Computed values

[r²SCAN+rVV10] a-SiO2 (4.1 OH/nm²), reaction O-H* + Ru(cymene)(chd) → O-Ru(cymene)(chd·H)* (Ru(cymene)(chd) = (1,3-cyclohexadiene)(p-cymene)ruthenium) at a full inhibitor layer of bis(dimethylamino)dimethylsilane (bound by SiMe2(NMe2)2 + H* → SiC4H12N* + C2H7N; 2.1 per nm²), 1.45 nm² cell (remark: an unconfirmed saddle; one patch of a glass that a learned potential made; the slab has a lower form): Bader charge on the reacting O atom in the transition state = -1.56 e, Bader charge on the reacting H atom in the transition state = 0.08 e, Bader charge on the reacting Ru atom in the transition state = 0.82 e, Bader charge on the reacting C atom in the transition state = 0.00 e